Computed values

formula; space group; functional; remark; formation enthalpy [eV per atom]
CrHf2N4Ti; P2/m, #10; SCAN; doubtful: it includes the strain energy of another functional's geometry; -1.59